NiAl(110) slab, initially bare, with N surface coverage of 13.0 atoms per square nanometre, in-plane supercell area: 0.92 nm2; r2SCAN+rVV10 (remark: a rebuilt layer, which a real surface needn't reach; its electronic state is in doubt; r2SCAN+rVV10's magnetism here may be an artefact); mean Bader charge before the modification (surface Al bonded to 1 N of the added atoms): 2.00 e; mean Bader charge after the modification (surface Al bonded to 1 N of the added atoms): 1.99 e; mean length of the intact back bonds to Ni before the modification (surface Al bonded to 1 N of the added atoms): 2.457 Å; mean length of the intact back bonds to Ni after the modification (surface Al bonded to 1 N of the added atoms): 2.591 Å
breakup of surface-bound HCOOH into adsorbed HCO and OH fragments on the (0001) face of ruthenium already carrying 2.0 CH₂CHCHCH₂ per square nanometer, periodic surface cell of 1.02 square nanometres; r2SCAN+rVV10//rev-vdW-DF2 (remark: not checked against measurements; an adsorbed state may be short-lived); reaction energy (each species adsorbed separately): -0.61 eV
thermal ABC-type ALD of Ti₅Si₃ (A = Ti(CH₃)Cl₃, B = SiCl₄, C = H₂) on Si/Ti-terminated Ti₅Si₃(0001), doses: 10 Pa for 2 s then 100 Pa for 10 s then 100 Pa for 10 s, with 5 s purges; a mean-field microkinetic model on RPBE//rev-vdW-DF2 (worse than guessing on published processes) (remark: this model missed its lab check; growth from the precursor alone may be false; the model has no sink for the precursor's carbon, so any that stays limits growth; some by-products' volatility is assumed; saturation is unsure, as dense layers rebuild the surface; etching, with solid TiC favoured; that may be false, as this functional puts deposition too far uphill; the precursor alone deposits more if its residues can form a compound); net Si growth per cycle (300 °C): -0.30 atoms/nm²; net Ti growth per cycle (300 °C): -0.50 atoms/nm²
cubic zinc-blende Al₀.₆₇Sc₀.₃₃N with 4.17% of the cations substituted by Ca and 4.17% by Ti, cell and ions relaxed to zero stress, single Al₂₈Sc₁₆Ti₂Ca₂N₄₈ SQS cell; GGA-PBEsol (remark: the same calculation in HSE06 missed its lab check); calculated band gap (counting any defect levels): 2.3 eV
Dy₂O₃ (dysprosium sesquioxide) in No. 206, Si in an interstitial position, using elemental reference phases for the atomic chemical potentials; r2SCAN with HSE06 band edges (remark: a lower state may be missing; an unsure finite-size correction; the guest's 4f shell is frozen; not checked against measurements); formation energy with Fermi level in mid gap: 0.15 eV
gas-phase dissociative ionization e⁻ + SbMe2(NHtBu) → SbMe2⁺ + NHtBu + 2 e⁻; r2SCAN-D4//ωB97X-D3(BJ) (remark: not checked against measurements); thermochemical threshold energy at 0 K: 9.93 eV
a-In–Ga–Zn–O with cation ratio In:Ga:Zn = 10:1:1, In atom (bonded to 5 O at 2.13 to 2.30 Å), quenched sample no. 6, free of defects; r2SCAN with semicore states (remark: such values missed their lab check, which had only other elements; a learned potential made the glass); quadrupole coupling C_Q of ¹¹⁵In: 219 MHz
additional F atom in a-Ti₄₂C₁₇N₄₁, averaged over cells, tunneling neglected; PBEsol + harmonic transition-state theory on rescaled r2SCAN geometries and vibrations (remark: not checked against measurements; a site's energy may be too low, if the glass itself settled; a cell of the glass isn't fully settled; the settled glass's own saddles weren't calculated, which makes the barrier unsure; a most stable site has a host atom moved to another place, and a lower one may have been missed; the glass itself settled at a site, which makes this unsure; for H in metallic glasses such barriers are mostly above the measured ones; a learned potential made the glass; may be off by several orders of magnitude); log10 of the diffusivity in m²/s (25 °C): -53.2; log10 of the diffusivity in m²/s (100 °C): -43.9; log10 of the diffusivity in m²/s (400 °C): -27.4
bare Cu(111) surface, Si atom (bonded to 2 H and 2 N, and to 2 Cu of the surface) of intact adsorbed SiH2(NHtBu)2, coverage = 0.67/nm2; r2SCAN+rVV10; shortest bond length Si-H: 1.63 Å; longest bond length Si-H: 1.64 Å; shortest bond length Si-N: 1.71 Å; longest bond length Si-N: 1.78 Å; bond length Si-Cu (to the surface): 2.35 Å; height above the adsorbate-free surface's top heavy atom: 2.0 Å
fluorine adatom on Si-terminated WSi₂(112) (tetragonal) bearing 9.6 preadsorbed fluorine atoms per square nanometre, periodic surface cell of 1.24 square nanometres; RPBE//rev-vdW-DF2 (remark: the same calculation in rev-vdW-DF2 missed its lab check on clean surfaces; the surface itself rearranges; may include a further rebuilding of the surface); adsorption energy (negative if bound): -4.28 eV; change in adsorption energy from the clean surface (positive if weaker): 0.98 eV
the gas-phase oxidative addition W(CO)5 + HF → WHF(CO)5; ωB97X-D3(BJ); Hirshfeld charge on the W in the first reactant: 0.13 e; F-H distance (reacting bond in the second reactant): 0.93 Å; F-H Mayer bond order (reacting bond in the second reactant): 0.97; Hirshfeld charge on the F in the second reactant: -0.22 e
tantalum(V) dimethylamide adsorbed on the bare (111) surface of Al, associative (non-dissociative) adsorption at 0.91 nm⁻²; r2SCAN+rVV10 (remark: some Bader basins are ill defined); net Bader charge on the adsorbate: -0.07 e
a-HfO₂/a-In₃GaZn₂O₈ stack, O atom (bonded to 1 H at 0.98 Å, 1 Ga at 2.11 Å, 1 In at 2.24 Å and 1 Hf at 2.33 Å; bonded to the added H; 1.9 Å into the amorphous In3GaZn2O8 from the interface) at N on O's site with added H (charge +5; spin moment 1 μB; 1.8 Å into the amorphous In3GaZn2O8 from the interface) in a stack; HSE06 ΔSCF (remark: atoms' shifts narrowly missed their lab check; one small model of the interface; the mean of any spin-split line; includes a wider rearrangement of the stack; atoms move off their sites); core-level O 1s binding-energy shift (relative to the same atom without the defect): 2.52 eV
amorphous oxide of Ga and Zn in the atomic ratio 5:1, Ga atom (with a share of the trapped electrons; neighbours O at 1.84, 1.91 and 1.97 Å; nearest metal Ga at 2.48 Å; 2.69 Å from the defect) at interstitial H (charge -1; as a hydroxyl; nearest metals Ga at 2.4 Å, Ga at 2.5 Å, Ga at 2.5 Å, Ga at 2.7 Å and Ga at 2.9 Å); HSE06 ΔSCF on r2SCAN geometries (remark: not checked against measurements; a learned potential made the glass; metals trap two of the electrons; includes a lasting rearrangement of the glass; without the cell's charged background, about 0.2 eV higher per unit of positive charge); core-level Ga 2p binding-energy shift (relative to its element's mean in the defect-free film): -0.26 eV
amorphous In-Zn oxide (In:Zn = 1:3), O atom (neighbours Zn at 1.92 Å (which has 3 O), Zn at 2.01 Å (4 O), Zn at 2.05 Å (4 O), Zn at 2.07 Å (6 O); 2.24 Å from the defect) at an O vacancy with one H 3.2 Å away (charge -1; as H on metal; the missing O was bonded to 4 Zn; the metals nearest to the vacant site are Zn at 1.5 Å, Zn at 1.6 Å, Zn at 2.0 Å, Zn at 2.7 Å and Zn at 3.2 Å); r2SCAN ΔSCF (remark: not checked against measurements; a learned potential made the glass; it may ionize in a larger cell; metals trap two of the electrons, and in HSE06 such forms are almost never as stable as charge +1; without the cell's charged background, about 0.2 eV higher per unit of positive charge); core-level O 1s binding-energy shift (relative to its element's mean in the defect-free film): -0.62 eV
the aqueous cleavage of the Zn-Te bond of Zn(OH)(H2O)2-TeH (a cluster model of ZnTe) by HCl, 3 further explicit waters, etchant at 1 mol/L, its parts already together, a path on which the metal first binds the new group; ωB97M-V/C-PCM//B3LYP-D4 (remark: this method missed its lab check; includes the metal's uptake of water; the metal may hold too few waters); Gibbs energy of the reactant complex relative to the separated reactants (25 °C): -72.3 kJ/mol; Gibbs energy of the first transition state relative to the separated reactants (Zn-Cl forms, 25 °C): -63.8 kJ/mol; Gibbs energy of the intermediate relative to the separated reactants (with the bond whole and a new group other than water on the metal, 25 °C): -90.0 kJ/mol; Gibbs energy of the product complex relative to the separated reactants (25 °C): -57.5 kJ/mol